DFT results

[RPBE at r2SCAN's lattice] diamond (carbon), substitutional F, defect charge -1, point group C3v: length of the defect's F-C bond = 1.344 Å
[r2SCAN+rVV10] clean TiN(100) slab, F atom (bonded to C; one of 2 alike) of intact adsorbed CF3, at a coverage of 0.86/nm²: interatomic distance between bonded F and C atoms = 1.35 Å, height along the surface normal, measured from the adsorbate-free slab's topmost heavy atom = 2.9 Å